DFT results

triclinic C13H16ClCuN3O3 (P-1); r2SCAN+rVV10 shifted to the HSE06 gap; refractive index n (λ → ∞): 1.76; electronic contribution to the dielectric constant: 3.09; refractive index n (λ = 589 nm): 1.80; long-wavelength refractive-index anisotropy: 0.379; birefringence value (Δn) at λ = 589 nm: 0.427; Abbe number: 24
cubic Lu2Mn2O7 (Fd-3m); r2SCAN+U; site-resolved magnetic moment (Mn): 2.69 μ_B
tetragonal KLa2PtO5 (P4/mbm); r2SCAN; effective mass of conduction electrons within the a–b plane: 10 m0; me* along c: 6.4 m0
orthorhombic Ba3Sn4Bi4 (Immm), 119Sn Mössbauer spectroscopy; r2SCAN+rVV10; δ(Sn) relative to CaSnO3 or SnO2: 2.57 mm/s; ΔEQ(Sn): 0.51 mm/s; principal EFG component Vzz at the Sn site: -6.06 ×10²¹ V/m²; asymmetry parameter of the electric field gradient at Sn: 0.34
Er6CoBr10 (P-1); r2SCAN+rVV10; Er 5d PDOS per atom integrated over occupied states: 1.9; erbium 5d band centre (filled states only, valence band top at zero): -3.11 eV; Co 3d PDOS per atom integrated over occupied states: 7.8; cobalt 3d band centre (filled states only, valence band top at zero): -1.93 eV; Br 4p PDOS per atom integrated over occupied states: 5.3; bromine 4p band centre (filled states only, valence band top at zero): -5.00 eV
trigonal Cs3CaCd2F9 (P-3m1); r2SCAN; effective mass of conduction electrons within the a–b plane: 0.50 m0; me* along c: 0.61 m0
LiMoSiO4 (Cmcm); HSE06; calculated band gap: 3.28 eV
cubic MnNiRhZn (F-43m); r2SCAN; ε″ (interband, 3 eV): 13; ε″ (interband, 5 eV): 7.3
Ag2SbF8 (C2/m); r2SCAN+rVV10; magnitude of ms(Ag) with SOC: 0.30 μ_B; spin contribution to the total magnetic moment with SOC: 0.97 μB per formula unit
Yb3Pd2Ga9 (Immm); r2SCAN; elastic stiffness C11: 163 GPa; elastic stiffness C12: 65.6 GPa; elastic stiffness C13: 50.9 GPa; elastic stiffness C22: 132 GPa; elastic stiffness C23: 54.2 GPa; elastic stiffness C33: 154 GPa
orthorhombic Y2PtCuAl4 (Amm2); r2SCAN; reflectivity at 450 nm: 52 %; reflectivity at 550 nm: 54 %; reflectivity at 633 nm: 56 %; reflectivity at 650 nm: 57 %
monoclinic K3La2SmTe6 (C2/m); r2SCAN+rVV10; electron effective mass me* along the b direction: 0.50 m0; electron effective mass along the a axis: 0.51 m0; conduction-band effective mass normal to the (001) plane: 0.69 m0
CoSnF6·6H2O (P-1), 119Sn Mössbauer spectrum; r2SCAN+rVV10; δ(Sn) relative to CaSnO3 or SnO2: -0.29 mm/s; ΔEQ(Sn): -0.02 mm/s; principal EFG component Vzz at the Sn site: 0.23 ×10²¹ V/m²; asymmetry parameter of the electric field gradient at Sn: 0.54
orthorhombic BaNiIn2 (Cmcm); r2SCAN; distance between the nearest nickel and indium atoms: 2.67 Å; distance between the nearest barium and nickel atoms: 3.23 Å
orthorhombic ZrMnGe2 (Pbam); r2SCAN; formation energy from the elements: -0.55 eV/atom
triclinic C20H8F12N2O8Ru2 (P-1); r2SCAN+rVV10; principal EFG component Vzz at the N site: -6.99 ×10²¹ V/m²; asymmetry parameter of the electric field gradient at N: 0.24; N quadrupolar coupling magnitude: 3.45 MHz; highest pure quadrupole resonance frequency of nitrogen: 2.80 MHz; principal EFG component Vzz at the Ru site: 7.04 ×10²¹ V/m²; asymmetry parameter of the electric field gradient at Ru: 0.20
Li3GaP2 (Ibam); r2SCAN; Ga 4s PDOS per atom integrated over occupied states: 1.0; gallium 4s band centre (filled states only, valence band top at zero): -7.29 eV; Ga 4p PDOS per atom integrated over occupied states: 2.0; P 3p PDOS per atom integrated over occupied states: 4.3; phosphorus 3p band centre (filled states only, valence band top at zero): -2.09 eV
Rb3Tb2DyO6 (C2/m); r2SCAN; O 2p PDOS per atom integrated over occupied states: 5.1; oxygen 2p band centre (filled states only, valence band top at zero): -1.03 eV
monoclinic Ag4In2Al (Cm); r2SCAN; Al 3p PDOS per atom integrated over occupied states: 2.4; EF-referenced center of mass of the occupied Al 3p partial DOS: -3.88 eV
cubic Ga7Sn (Fm-3m); r2SCAN; DOS at the Fermi level (SOC included): 0.40 per eV per atom
LiPaMoO4 (C2/m); r2SCAN+U; E_above_hull: 236 meV atom⁻¹; crystal density: 7.37 g/cm³; ΔHf (incl. SOC): -2.734 eV/atom
tetragonal Ta5Co4P4 (I4/m); r2SCAN; ⟨q_Bader⟩(Ta): 1.10 e; ⟨q_Bader⟩(Co): -0.08 e; ⟨q_Bader⟩(P): -1.30 e
monoclinic CdGa2Te2Se2 (C2); r2SCAN+rVV10; tellurium 5s band centre (filled states only, valence band top at zero): -10.68 eV; Te 5p PDOS per atom integrated over occupied states: 4.4; tellurium 5p band centre (filled states only, valence band top at zero): -2.10 eV; Se 4p PDOS per atom integrated over occupied states: 4.6; selenium 4p band centre (filled states only, valence band top at zero): -2.57 eV
tetragonal Ta4Nb4W (I4/mmm); r2SCAN; CIELAB lightness L*: 75; CIE a*: 2; b*: -2; CIELAB chroma C*: 2